First-principles data

| Crystal | Symmetry | Case | Functional | Remark | Isotropic component of the aluminum-27 hyperfine interaction [MHz] | Axial part b of the aluminum-27 hyperfine interaction (A∥ = A_iso + 2b) [MHz] |
|---|---|---|---|---|---|---|
| wurtzite aluminium nitride | - | hydrogen at an interstitial site neighboring a magnesium-for-aluminum substitution, charge +1, spin 1/2, about Cs symmetry, nucleus: Al with 4 N at 1.89 Å, 2.9 Å from the atom with the most spin | r2SCAN on HSE06 geometries | rough, as it's sensitive to the k-mesh; the isotropic part lacks core polarization | 4.67 | 0.36 |
| α-aluminium oxide | #167 | nickel at an interstitial site, charge +2, spin 1, about S6 symmetry, nucleus: Al with 6 O at 1.82 to 1.98 Å and 1 Ni at 2.24 Å, 2.24 Å from the atom with the most spin, mean of 2 alike | r2SCAN on HSE06 geometries | the isotropic part lacks core polarization | -5.20 | 1.08 |